a shorted capacitor of polar (Pca21) Hf0.5Zr0.5O2 (001) between Ta-ended TaN(111) electrodes, 8 cation planes thick, ordered alloy, rock-salt TaN strained to fit the film, abrupt single-domain model, polarization counted from cubic fluorite, with 1 O removed for each outermost cation at its top interface, polarized toward the top interface, at the interface that the polarization points away from; r²SCAN+rVV10 (remark: not checked against measurements; an electrode reconstructed); areal density of contacts from the film's O to the electrode's Ta: 22.7 per nm²; shortest length of contacts from the film's O to the electrode's Ta: 2.12 Å; mean length of contacts from the film's O to the electrode's Ta: 2.18 Å; areal density of contacts from the film's Zr to the electrode's Ta: 13.9 per nm²; shortest length of contacts from the film's Zr to the electrode's Ta: 2.90 Å; mean length of contacts from the film's Zr to the electrode's Ta: 3.44 Å
Pca2_1 Hf0.5Zr0.5O2(001) ferroelectric capacitor with TaC(110) top and bottom electrodes in short circuit, 8 cation planes thick, ordered alloy, rock-salt TaC strained to fit the film, abrupt single-domain model, polarization counted from cubic fluorite, at the interface that the polarization points away from; r²SCAN+rVV10 (remark: not checked against measurements; the film reconstructed here); areal density of contacts from the film's O to the electrode's Ta: 15.1 per nm²; shortest length of contacts from the film's O to the electrode's Ta: 2.09 Å; mean length of contacts from the film's O to the electrode's Ta: 2.15 Å; areal density of contacts from the film's Zr to the electrode's C: 3.8 per nm²; shortest length of contacts from the film's Zr to the electrode's C: 2.32 Å; mean length of contacts from the film's Zr to the electrode's C: 2.48 Å